First-principles data

Pd2 Sc1 Y1, film, in (110) orientation,, about 7 Å thick, with Ni for the outermost Pd / MS-B86bl / work function 3.2 eV
Sn5 Te6 (C2/m), (110) face, 18.6 Å film / HSEsol / work function 4.8 eV
Cu6 Pd5 Pt1 (Cmmm), (010) face, 18.9 Å film / GGA-PBEsol / work function 5.2 eV
Mg1 Ni1 Sc1 (Cmcm), (001) face, 9.4 Å film / r²SCAN / work function 3.5 eV
Co4 In1 S8 (F-43m), (001) face, 4.8 Å film / PBEsol+SOC / work function 5.3 eV
Ca1 Tl3 (Pm-3m), (111) face, 22.0 Å film / LDA / work function 3.8 eV
MgZr, (001) film, about 10 Å thick ({100} on the underlying cubic axes) / LDA / work function 3.7 eV
C1 Ga2 V6 (I4/mmm), (101) face, 8.8 Å film / r²SCAN / work function 4.3 eV